DFT results

SrAg4Al9 (I4/mcm) was studied in r²SCAN, where its shear modulus equals 17.3 GPa, its Young's modulus equals 48.4 GPa, its Poisson ratio equals 0.40, its density equals 4.89 g/cm³, its hydrostatic bulk modulus equals 78.4 GPa and its universal anisotropy index equals 0.94.

FeNi8 (I4/mmm) was studied in r²SCAN, where its shear modulus equals 108 GPa, its Young's modulus equals 279 GPa, its Poisson ratio equals 0.29, its density equals 9.13 g/cm³, its hydrostatic bulk modulus equals 219 GPa and its universal anisotropy index equals 0.89.

Within r²SCAN, Ba2Mg12Au7 (P-6) is found to have a shear modulus of 17.8 GPa, a Young's modulus of 48.4 GPa, a Poisson ratio of 0.36, a density of 6.90 g/cm³, a hydrostatic bulk modulus of 56.0 GPa and a universal anisotropy index of 0.67.

SrLa11 (P6/mmm) was studied in r²SCAN, where its shear modulus equals 14.0 GPa, its Young's modulus equals 34.8 GPa, its Poisson ratio equals 0.24, its density equals 5.75 g/cm³, its hydrostatic bulk modulus equals 22.5 GPa and its universal anisotropy index equals 0.16.

Within r²SCAN, La2AlSn2 (C2/m) is found to have a shear modulus of 30.2 GPa, a Young's modulus of 76.7 GPa, a Poisson ratio of 0.27, a density of 6.11 g/cm³, a hydrostatic bulk modulus of 51.2 GPa and a universal anisotropy index of 2.5.

ZrTa2Ir2Ga2 (R-3m) was studied in r²SCAN, where its shear modulus equals 78.5 GPa, its Young's modulus equals 203 GPa, its Poisson ratio equals 0.29, its density equals 12.7 g/cm³, its hydrostatic bulk modulus equals 159 GPa and its universal anisotropy index equals 0.34.

Within r²SCAN, HfNiCu (Cmcm) is found to have a shear modulus of 67.8 GPa, a Young's modulus of 179 GPa, a Poisson ratio of 0.32, a density of 11.6 g/cm³, a hydrostatic bulk modulus of 169 GPa and a universal anisotropy index of 0.34.

SrLaB12 (P4/mmm) was studied in r²SCAN, where its shear modulus equals 132 GPa, its Young's modulus equals 313 GPa, its Poisson ratio equals 0.19, its density equals 4.09 g/cm³, its hydrostatic bulk modulus equals 168 GPa and its universal anisotropy index equals 1.0.